DFT results

Task: estimate the DFT-HSE06 result for Sc on Zr's site in monoclinic ZrO2 (P21/c) (charge +1, spin 1, about C1 symmetry, nucleus: O with 1 Sc at 2.16 Å and 2 Zr at 2.19 to 2.26 Å, with the most spin) (remark: a lower, rearranged state exists).
Answer: principal component of A(¹⁷O) with the smallest absolute value 39.6 MHz, ¹⁷O principal hyperfine coupling constant (middle by magnitude) 39.9 MHz, ¹⁷O principal hyperfine coupling constant (largest in magnitude) -146 MHz and A_iso^core(¹⁷O) 52.5 MHz